Calculations on the reaction O-[C3H9Si]* + SiH2I2 → O-SiH2I* + [C3H9Si]I at a full inhibitor layer of (dimethylamino)trimethylsilane (bound by SiMe3(NMe2) + H* → SiC3H9* + C2H7N; 0.7 per nm²) on methylated amorphous SiO2 (a model of SiOCH), with 2.8 Si-CH3 and 1.4 OH per nm² (1.45 nm² cell) with rev-vdW-DF2//r2SCAN+rVV10 (remark: not checked against measurements; one patch of a glass that a learned potential made; the slab may have a lower form) yield a transition-state energy (relative to the separated reactants) of 1.72 eV, an activation barrier (from the adsorbed state) of 2.20 eV, a reaction energy (from the separated reactants to the adsorbed products) of -0.32 eV and a reaction energy (from the separated reactants to the separated products) of 0.03 eV.
With rev-vdW-DF2//r2SCAN+rVV10, we obtain for the reaction [C5H7O2]* + RuCpEt(CO)2 → [C5H7O2]Ru(C5H5)Et(CO)* + CO (RuCpEt(CO)2 = dicarbonyl(cyclopentadienyl)(ethyl)ruthenium) at a full inhibitor layer of acetylacetone (enol) (bound by Hacac → C5H7O2* + ½ H2; 2.5 per nm²), less one molecule per cell, on Ru(0001) (clean surface) (1.57 nm² cell) (remark: not checked against measurements; from a constrained structure, not a true saddle) a transition-state energy (relative to the separated reactants) of 0.56 eV and an activation barrier (from the adsorbed state) of 1.31 eV.
Calculations on the reaction Mo(CO)6 → Mo(CO)5* + CO at a full inhibitor layer of benzotriazole (bound by benzotriazole + NH2* → C6H4N3* + NH3; 3.4 per nm²), less one molecule per cell, on a-Si3N4 with an areal density of 4.3 per nm² for NH2 and 4.3 per nm² for NH (1.16 nm² cell) with rev-vdW-DF2//r2SCAN+rVV10 (remark: not checked against measurements; its edge-sharing tetrahedra may be unusually reactive; one patch of a glass that a learned potential made; the slab has a lower form) yield a transition-state energy (relative to the separated reactants) of 1.09 eV, an activation barrier (from the adsorbed state) of 1.63 eV, a shift of the transition-state energy by the inhibitor (inhibited less uninhibited surface, each at its best site) of 0.43 eV, a reaction energy (from the separated reactants to the adsorbed products) of 0.81 eV and a reaction energy (from the separated reactants to the separated products) of 0.43 eV.
Calculations on the reaction Hf(MeCp)2Me(OMe) → C14H19HfO* + H* (by C-H scission; Hf(MeCp)2Me(OMe) = methoxo(methyl)bis(methylcyclopentadienyl)hafnium) at a full inhibitor layer of trimethoxy(propyl)silane (bound by Si(nPr)(OMe)3 → SiC5H13O2* + CH2O* + ½ H2; 2.0 per nm²) on W(110) (clean surface) (1.48 nm² cell) with rev-vdW-DF2//r2SCAN+rVV10 (remark: not checked against measurements; the reference layer relaxed to a lower form) yield a transition-state energy (relative to the separated reactants) of 1.06 eV, an activation barrier (from the adsorbed state) of 2.08 eV and a shift of the transition-state energy by the inhibitor (inhibited less uninhibited surface, each at its best site) of 3.46 eV.